First-principles data

TaAs (space group I4$_1$md, #109), freestanding nanowire (growth direction [110], diameter 1.28 nm), 36 atoms per repeat, as Ta18As18, 300 K, current along the wire
functional: RPBE on rescaled r2SCAN geometries
remark: not checked against measurements; partly reconstructed from the ideal cut; the k-mesh may miscount a channel
ballistic conductance (Fermi level shifted by -0.2 eV): 4.96 G₀
ballistic conductance (Fermi level shifted by -0.1 eV): 4.51 G₀
ballistic conductance (Fermi level shifted by +0.1 eV): 4.07 G₀
ballistic conductance (Fermi level shifted by +0.2 eV): 3.33 G₀

TiAl (space group P4/mmm), free-standing 0.6 nm diameter [110] nanowire, indices of the four-atom cell, 5 atoms per repeat, as Al3Ti2, 300 K, current along the wire
functional: PBEsol on rescaled r2SCAN geometries
remark: not checked against measurements
ballistic conductance: 3.55 G₀
ballistic conductance per cross-sectional area: 0.973 ×10¹⁵ S/m²
ratio to the bulk's ballistic conductance per area: 1.10
ratio to the bulk's conductivity (at the same constant relaxation time): 1.07
share of the ballistic conductance in the majority spin channel: 49 %

Ag (space group Fm-3m), free-standing 0.46 nm diameter [100] nanowire, 4 atoms per repeat, 300 K, current along the wire
functional: RPBE on rescaled r2SCAN geometries
remark: not checked against measurements
ballistic conductance: 3.00 G₀
ballistic conductance per cross-sectional area: 1.31 ×10¹⁵ S/m²
ratio to the bulk's ballistic conductance per area: 1.60
ratio to the bulk's conductivity (at the same constant relaxation time): 1.05

RhAl (space group Pm-3m), free-standing 0.57 nm diameter [111] nanowire, 10 atoms per repeat, as Al5Rh5, 300 K, current along the wire
functional: DFT (r2SCAN)
remark: not checked against measurements; gapped, so only thermal carriers conduct and the value is very unsure
ballistic conductance: 0.927 G₀
ballistic conductance per cross-sectional area: 0.281 ×10¹⁵ S/m²
ratio to the bulk's ballistic conductance per area: 0.671
ratio to the bulk's conductivity (at the same constant relaxation time): 0.224

Co (space group P63/mmc), free-standing 0.56 nm diameter [10-10] nanowire, 10 atoms per repeat, 300 K, current along the wire
functional: DFT (PBEsol)
remark: not checked against measurements; a lower magnetic state may have been missed
ballistic conductance (Fermi level shifted by -0.2 eV): 2.64 G₀
ballistic conductance (Fermi level shifted by -0.1 eV): 3.47 G₀
ballistic conductance (Fermi level shifted by +0.1 eV): 4.53 G₀
ballistic conductance (Fermi level shifted by +0.2 eV): 4.70 G₀

NbAs (space group I4$_1$md, #109), freestanding nanowire (growth direction [100], diameter 1.25 nm), 24 atoms per repeat, as Nb12As12, 300 K, current along the wire
functional: RPBE on rescaled r2SCAN geometries
remark: not checked against measurements; partly reconstructed from the ideal cut; functionals differ widely on its moments; its moments gain little, and may vanish with more k-points
ballistic conductance (Fermi level shifted by -0.2 eV): 4.42 G₀
ballistic conductance (Fermi level shifted by -0.1 eV): 3.15 G₀
ballistic conductance (Fermi level shifted by +0.1 eV): 2.98 G₀
ballistic conductance (Fermi level shifted by +0.2 eV): 2.75 G₀

WSi$_2$ (space group I4/mmm, #139), freestanding nanowire (growth direction [001], diameter 0.63 nm), 18 atoms per repeat, as W6Si12, 300 K, current along the wire
functional: RPBE on rescaled r2SCAN geometries
remark: not checked against measurements
ballistic conductance: 3.01 G₀
ballistic conductance per cross-sectional area: 0.739 ×10¹⁵ S/m²
ratio to the bulk's ballistic conductance per area: 5.19
ratio to the bulk's conductivity (at the same constant relaxation time): 2.52

WC (space group P-6m2, #187), freestanding nanowire (growth direction [10-10], diameter 0.65 nm), 16 atoms per repeat, as W8C8, 300 K, current along the wire
functional: DFT (r2SCAN)
remark: not checked against measurements; magnetic here, unlike the bulk, perhaps spuriously; functionals differ widely on its moments; gapped, so only thermal carriers conduct and the value is very unsure
ballistic conductance: 0.0023 G₀
ballistic conductance per cross-sectional area: 0.0005 ×10¹⁵ S/m²
ratio to the bulk's ballistic conductance per area: 0.0020
ratio to the bulk's conductivity (at the same constant relaxation time): 0.0005

Ir (space group Fm-3m), free-standing 0.57 nm diameter [111] nanowire, 12 atoms per repeat, 300 K, current along the wire
functional: RPBE on rescaled r2SCAN geometries
remark: not checked against measurements; functionals differ widely on its moments; very sensitive to the Fermi level
ballistic conductance: 1.90 G₀
ballistic conductance per cross-sectional area: 0.563 ×10¹⁵ S/m²
ratio to the bulk's ballistic conductance per area: 0.300
ratio to the bulk's conductivity (at the same constant relaxation time): 0.0677
share of the ballistic conductance in the majority spin channel: 41 %

Al (space group Fm-3m, #225), freestanding nanowire (growth direction [100], diameter 2.11 nm), 88 atoms per repeat, 300 K, current along the wire
functional: RPBE on rescaled r2SCAN geometries
remark: not checked against measurements; the k-mesh may miscount a channel
ballistic conductance: 47.0 G₀
ballistic conductance per cross-sectional area: 1.00 ×10¹⁵ S/m²
ratio to the bulk's ballistic conductance per area: 0.657
ratio to the bulk's conductivity (at the same constant relaxation time): 0.523

TaN (space group P-6m2, #187), freestanding nanowire (growth direction [0001], diameter 1.07 nm), 24 atoms per repeat, as Ta12N12, 300 K, current along the wire
functional: DFT (r2SCAN)
remark: not checked against measurements; magnetic here, unlike the bulk, perhaps spuriously; functionals differ widely on its moments
ballistic conductance (Fermi level shifted by -0.2 eV): 5.86 G₀
ballistic conductance (Fermi level shifted by -0.1 eV): 5.42 G₀
ballistic conductance (Fermi level shifted by +0.1 eV): 5.72 G₀
ballistic conductance (Fermi level shifted by +0.2 eV): 6.82 G₀

RuSi (space group Pm-3m), free-standing 0.78 nm diameter [110] nanowire, 16 atoms per repeat, as Ru8Si8, 300 K, current along the wire
functional: DFT (r2SCAN)
remark: not checked against measurements; magnetic here, unlike the bulk, perhaps spuriously
ballistic conductance (Fermi level shifted by -0.2 eV): 4.45 G₀
ballistic conductance (Fermi level shifted by -0.1 eV): 4.53 G₀
ballistic conductance (Fermi level shifted by +0.1 eV): 4.95 G₀
ballistic conductance (Fermi level shifted by +0.2 eV): 5.00 G₀

NiSi$_2$ (space group Fm-3m, #225), freestanding nanowire (growth direction [100], diameter 1.05 nm), 36 atoms per repeat, as Ni12Si24, 300 K, current along the wire
functional: RPBE on rescaled r2SCAN geometries
remark: not checked against measurements
ballistic conductance (Fermi level shifted by -0.2 eV): 8.27 G₀
ballistic conductance (Fermi level shifted by -0.1 eV): 5.42 G₀
ballistic conductance (Fermi level shifted by +0.1 eV): 6.94 G₀
ballistic conductance (Fermi level shifted by +0.2 eV): 7.51 G₀

Cu (space group Fm-3m, #225), freestanding nanowire (growth direction [111], diameter 0.85 nm), 31 atoms per repeat, 300 K, current along the wire
functional: RPBE on rescaled r2SCAN geometries
remark: not checked against measurements
ballistic conductance: 7.11 G₀
ballistic conductance per cross-sectional area: 0.912 ×10¹⁵ S/m²
ratio to the bulk's ballistic conductance per area: 0.857
ratio to the bulk's conductivity (at the same constant relaxation time): 0.487

Al$_2$Cu (space group I4/mcm, #140), freestanding nanowire (growth direction [100], diameter 1.48 nm), 72 atoms per repeat, as Al48Cu24, 300 K, current along the wire
functional: RPBE on rescaled r2SCAN geometries
remark: not checked against measurements; partly reconstructed from the ideal cut; the k-mesh may miscount a channel
ballistic conductance: 12.0 G₀
ballistic conductance per cross-sectional area: 0.518 ×10¹⁵ S/m²
ratio to the bulk's ballistic conductance per area: 0.549
ratio to the bulk's conductivity (at the same constant relaxation time): 0.319

CoSi$_2$ (space group Fm-3m, #225), freestanding nanowire (growth direction [110], diameter 1.32 nm), 41 atoms per repeat, as Co14Si27, 300 K, current along the wire
functional: PBEsol on rescaled r2SCAN geometries
remark: not checked against measurements; functionals differ widely on its moments; its moments gain little, and may vanish with more k-points
ballistic conductance (Fermi level shifted by -0.2 eV): 11.2 G₀
ballistic conductance (Fermi level shifted by -0.1 eV): 10.5 G₀
ballistic conductance (Fermi level shifted by +0.1 eV): 10.5 G₀
ballistic conductance (Fermi level shifted by +0.2 eV): 10.9 G₀

Ta (space group Im-3m), free-standing 1.24 nm diameter [111] nanowire, 19 atoms per repeat, 300 K, current along the wire
functional: PBEsol + non-self-consistent spin-orbit coupling on rescaled r2SCAN geometries
remark: not checked against measurements; functionals differ widely on its moments
ballistic conductance: 13.7 G₀
ballistic conductance per cross-sectional area: 0.896 ×10¹⁵ S/m²
ratio to the bulk's ballistic conductance per area: 0.494
ratio to the bulk's conductivity (at the same constant relaxation time): 0.257

Au (space group Fm-3m), free-standing 1.33 nm diameter [110] nanowire, 23 atoms per repeat, 300 K, current along the wire
functional: PBEsol + non-self-consistent spin-orbit coupling on rescaled r2SCAN geometries
remark: not checked against measurements
ballistic conductance (Fermi level shifted by -0.2 eV): 16.9 G₀
ballistic conductance (Fermi level shifted by -0.1 eV): 16.7 G₀
ballistic conductance (Fermi level shifted by +0.1 eV): 14.5 G₀
ballistic conductance (Fermi level shifted by +0.2 eV): 15.0 G₀

AlIr (space group Pm-3m, #221), freestanding nanowire (growth direction [110], diameter 0.8 nm), 16 atoms per repeat, as Al8Ir8, 300 K, current along the wire
functional: DFT (r2SCAN)
remark: not checked against measurements
ballistic conductance: 4.46 G₀
ballistic conductance per cross-sectional area: 0.682 ×10¹⁵ S/m²
ratio to the bulk's ballistic conductance per area: 2.23
ratio to the bulk's conductivity (at the same constant relaxation time): 1.63